bare Ru(0001), reaction AlMe2(OiPr) → AlMe(OiPr)* + Me* (AlMe2(OiPr) = isopropoxodimethylaluminium), 1.01 nm² cell
functional: RPBE//r2SCAN+rVV10
remark: not checked against measurements
reaction energy (from the separated reactants to the adsorbed products, with the surface annealed): -0.88 eV